DFT results

[r²SCAN] Co3Al2Ge2 in Immm, -0.5% biaxial strain in the (100) plane: lowest zone-center optical phonon frequency (negative if imaginary) = 116.7 cm⁻¹
[GGA-PBEsol] Mg5ZnO6 in P-3m1, at 20 gigapascals: lowest zone-center optical phonon frequency (negative if imaginary) = 123.2 cm⁻¹, lattice thermal conductivity at 300 K, averaged over x, y and z = 30.42 W/(m K), lattice thermal conductivity perpendicular to the c axis at 300 K = 36.22 W/(m K), c-axis component of the lattice thermal conductivity tensor at 300 K = 18.83 W/(m K), average lattice thermal conductivity of the isotopically pure crystal at 300 K = 33.62 W/(m K)
[r²SCAN] HgScAu2Si2 in P-6m2, +4.5% biaxial strain in the (0001) plane, other dimensions held: lowest zone-center optical phonon frequency (negative if imaginary) = 24.81 cm⁻¹
[r²SCAN] Sn6GeSi3 in R3m: lowest zone-center optical phonon frequency (negative if imaginary) = 30.96 cm⁻¹
[HISS] WAl5 in R32, [1-100] axis strained uniaxially by +3.6%: lowest zone-center optical phonon frequency (negative if imaginary) = 151.3 cm⁻¹
[PET-OMat-S (machine-learned potential)] MgZnS2 in I-42d, +3% [110] uniaxial strain, lateral dimensions fixed: lowest zone-center optical phonon frequency (negative if imaginary) = 99.16 cm⁻¹
[r²SCAN] Mg2MnHgTe4 in P3m1 (remark: not the ground state): lowest zone-center optical phonon frequency (negative if imaginary) = 21.74 cm⁻¹
[GGA-PBEsol] TiNbNi2Zn2 in P-3m1, +2% [1-100] uniaxial strain, lateral dimensions fixed: lowest zone-center optical phonon frequency (negative if imaginary) = 103.7 cm⁻¹